Simulation summary

transition-state theory on r2SCAN+rVV10 predicts that the reaction HfI4 → HfI3* + I* at a full inhibitor layer of butanethiol (bound by BuSH → C4H9S* + ½ H2; 6.1 per nm²) on bare Cu(111) (1.48 nm² cell, gas at 10 Pa) (remark: not checked against measurements; a higher saddle may lie on the way; an inhibitor lifts off the surface, over an unknown barrier; an unconfirmed saddle; includes a rearrangement of the surface; the inhibitors move aside, over an unknown barrier; with estimated vibrations) has a kB T² d ln k/dT for the reaction from the adsorbed state at 250 °C of 1.96 eV, a log10 of the prefactor of the reaction from the adsorbed state in s⁻¹ at 250 °C of 12.7, a decadic logarithm of the rate coefficient in s⁻¹ for reaction out of the adsorbed state at 250 °C of -6.2 and a log10 of the reaction probability at 250 °C of -21.4. transition-state theory on r2SCAN+rVV10 predicts that the reaction HfCl4 → HfCl3* + Cl* at a full inhibitor layer of pyridine (bound by pyridine → C5H4N* + ½ H2; 4.5 per nm²) on clean TiN (100) facet (A = 1.78 nm², P = 10 Pa) (remark: not checked against measurements; from a constrained structure, not a true saddle; other bonds change too; the inhibitors move aside, over an unknown barrier; the top may be a constrained point on the way into the layer; with estimated vibrations) has a kB T² d ln k/dT for the reaction from the adsorbed state at 250 °C of 1.49 eV, a log10 of the prefactor of the reaction from the adsorbed state in s⁻¹ at 250 °C of 13.0, a decadic logarithm of the rate coefficient in s⁻¹ for reaction out of the adsorbed state at 250 °C of -1.3, a log10 of the rate constant of the reverse reaction in s⁻¹ at 250 °C of 1.9 and a lg(rf / s⁻¹) per site, reverse reaction excluded, T = 250 °C of -10.9.